With ωB97M-V without VV10//ωB97X-D3(BJ), we obtain for gaseous Sc(NHMe)3 (name: tris(methylamido)scandium) (remark: not checked against measurements) an electronic contribution to the mean static polarizability of 15.6 Å3.
Calculations on gaseous Sb(tBu)Cl2 (name: (tert-butyl)dichloroantimony) with ωB97M-V without VV10//ωB97X-D3(BJ) (remark: not checked against measurements) yield an electronic contribution to the mean static polarizability of 17.8 Å3.
Calculations on gaseous Ti(CH2Ph)Cl3 (name: (benzyl)trichlorotitanium) with ωB97M-V without VV10//ωB97X-D3(BJ) (remark: not checked against measurements) yield an electronic contribution to the mean static polarizability of 24.7 Å3.
With ωB97M-V without VV10//ωB97X-D3(BJ), we obtain for gaseous MoCl5(thf) (name: pentachloro(tetrahydrofuran)molybdenum) (remark: not checked against measurements) an electronic contribution to the mean static polarizability of 26.2 Å3.
With ωB97M-V without VV10//ωB97X-D3(BJ), we obtain for gaseous PMe2(SiMe3) (name: dimethyl(trimethylsilyl)phosphine) (remark: not checked against measurements) an electronic contribution to the mean static polarizability of 17.7 Å3.
With ωB97M-V without VV10//ωB97X-D3(BJ), we obtain for gaseous BMe2Ph (name: dimethyl(phenyl)borane) (remark: not checked against measurements) an electronic contribution to the mean static polarizability of 16.5 Å3.
With ωB97M-V without VV10//ωB97X-D3(BJ), we obtain for gaseous Ti(NEt2)4 (name: tetrakis(diethylamido)titanium) (remark: not checked against measurements) an electronic contribution to the mean static polarizability of 41.0 Å3.